First-principles data

| compound | space group | case | theory | computed band gap [eV] |
|---|---|---|---|---|
| Cu₃Y₃CdMg₂ | #38 | (001) plane strained biaxially by -0.75% | GGA-PBEsol | 0.00 |
| NaLa2TlTe4 | P2/m | - | HSE | 1.56 |
| SnAg₂SiTe₄ | #1 | +3% [010] uniaxial strain | r2SCANh | 0.61 |
| Sb₂SO₆ | #68 | in the Sb₂SeO₆ lattice | HSE | 3.14 |